First-principles data

harmonic transition-state theory on r2SCAN+rVV10//rev-vdW-DF2 gives RuOF4* → RuF4* + O* on Ru(0001) precovered with 5.9 CH3/nm² (1.02 nm² cell) (remark: the same calculation in rev-vdW-DF2 missed its lab check on clean surfaces' barriers; may be too fast, as any rise to the separated fragments isn't counted) a decadic logarithm of the forward rate coefficient in s⁻¹ at 200 °C of 11.8, a decadic logarithm of the forward rate coefficient in s⁻¹ at 300 °C of 12.0 and a decadic logarithm of the forward rate coefficient in s⁻¹ at 400 °C of 12.1.
DD-PBE0 on r2SCAN geometries predicts that interstitially incorporated Ta in amorphous Si$_{3}$N$_{4}$ (mean of per-cell minimum-energy sites) (remark: not checked against measurements; a learned potential made the glass; the guest binds to a flaw of the glass in some cells) has a (3+/4+) defect level above the top of the valence band of 0.81 eV, a (2+/3+) defect level above the top of the valence band of 1.47 eV and a (+/2+) defect level above the top of the valence band of 2.00 eV.
B2GP-PLYP-D3(BJ)//ωB97X-D3(BJ) gives dissociative electron attachment to ZrCl$_{3}$(hexafluoroacetylacetonate) in the gas phase, giving ZrCl$_{3}$ + the hexafluoroacetylacetonate anion (hfac: hexafluoroacetylacetonato) (remark: not checked against measurements) a thermochemical reaction threshold ΔE(0 K) of 1.20 eV.
transition-state theory on RPBE//r2SCAN+rVV10 gives the reaction O-Co(C5H5)* + H2S → O-Co(SH)* + CpH (co-reactant's ligand exchange; following O-H* + CoCp2 → O-Co(C5H5)* + CpH; the grafted Co is bonded to one O and one OH of the surface) on alpha-cristobalite SiO$_{2}$ (101) surface, single silanol coverage 4.9 /nm² (in-plane supercell area 1.63 nm²) (remark: r2SCAN+rVV10 missed its lab check on barriers; a higher saddle may lie on the way; a spin crossing wasn't calculated; the products lie above the transition state; the reference surface isn't in its lowest form) a log10(k/s⁻¹) from the adsorbed state at 100 °C of 5.2, a log10(k/s⁻¹) from the adsorbed state at 200 °C of 6.8, a log10(k/s⁻¹) from the adsorbed state at 300 °C of 7.8 and a log10(k/s⁻¹) from the adsorbed state at 400 °C of 8.5.
r2SCAN+rVV10 gives sphalerite-structure GaN:(Sr,Si) with 16.7 at.% Sr and 16.7 at.% Si relative to all cations (zero pressure, one Ga$_{32}$Sr$_{8}$Si$_{8}$N$_{48}$ SQS) an effective CN of Ga of 3.8, a mean bond length around Ga of 1.955 angstrom, an effective CN of Si of 3.8, a mean bond length around Si of 1.780 angstrom, an effective CN of Sr of 4.0 and a mean bond length around Sr of 2.375 angstrom.
DD-PBE0 on HSE06 geometries gives antisite Ga on the P sublattice in gallium phosphide (GaP) (charge +1, spin 3/2, about Td symmetry, nucleus: Ga with 4 P at 2.35 to 2.37 Å, 5.97 Å from the atom with the most spin, mean of 12 alike) (remark: the ground state is unsure) a Voronoi spin population of the atom of 0.018 electrons.
r2SCAN on HSE06 geometries gives the Ge-Zr pair ($\mathrm{Ge_{Al}}$–$\mathrm{Zr_{Al}}$) in aluminum nitride (AlN) (charge +1, spin 1/2, about Cs symmetry, nucleus: Al with 4 N at 1.87 to 1.93 Å, 3.0 Å from the atom with the most spin) (remark: this charge is never the stable one) a ²⁷Al quadrupolar coupling constant of -3.43 MHz and a Voronoi spin population of the atom of 0.009 electrons.
binary-encounter-Bethe (BEB) theory on G0W0 levels//ωB97X-D3(BJ) gives gaseous Ca(O2CH)2 (name: bis(formato)calcium) (remark: this method missed its lab check) a maximum total EI cross section of 12.7 Å².
r2SCAN+rVV10//rev-vdW-DF2 gives CH$_{3}$OH(a) → CH$_{3}$(a) + OH(a), CoSi$_{2}$(110), Co/Si termination (remark: not checked against measurements) a reaction energy for separately adsorbed reactants and products of -1.49 eV.
r2SCAN ΔSCF on r2SCAN+rVV10 geometries predicts that a Ta atom (bonded to 5 Cl, and to O of the surface) of intact adsorbed TaCl5 on bare anatase TiO2(101) (coverage 0.86 per nm²) (remark: its lab check passed, but had no case like this; its calibration, in a metal, may not carry over; less sure for a transition metal in a compound) has a binding energy E$_{b}$ of the tantalum 4f7/2 level with respect to the vacuum level of the surface without adsorbates (calibrated to one measured line) of 32.25 eV.
r2SCAN ΔSCF on r2SCAN+rVV10 geometries gives an O atom (bonded to C, and to Zr of the surface) of intact adsorbed EtCOOH on hydroxylated monoclinic ZrO2(-111), with 4.5 bridging OH per nm² (coverage 0.75 per nm²) (remark: its lab check passed, but had no case like this; at best metastable, as a reacted form is lower; a bond of the surface opens) a binding energy E$_{b}$ of the oxygen 1s level with respect to the vacuum level of the surface without adsorbates (calibrated to one measured line) of 536.77 eV, an O 1s CLS relative to the substrate component of 2.11 eV, an initial-state O 1s chemical shift referenced to the substrate signal of 0.80 eV and a relaxation contribution to the O 1s chemical shift with respect to the substrate peak of 1.31 eV.
HSE06 hybrid DFT gives the F-In pair ($\mathrm{F_{O}}$–$\mathrm{In_{Hf}}$) in m-hafnium oxide (charge -1, spin 1/2, on the O site with 3 Hf at a mean 2.08 Å, about C1 symmetry, nucleus: O with 2 Hf at 2.01 to 2.02 Å and 1 In at 2.29 Å, 2.29 Å from the atom with the most spin) (remark: this charge is never the stable one) a p-orbital spin population in the atom's PAW sphere of 0.022 electrons.